Calculated properties

## Sn2PbMg3Se6 in C2/m
DFT-PBE results
remark: doubtful
CBM effective mass: 0.25 m₀

## Mg₂Zn₆S₆SeTe in Cm
DFT-PBEsol results
CBM effective mass: 0.16 m₀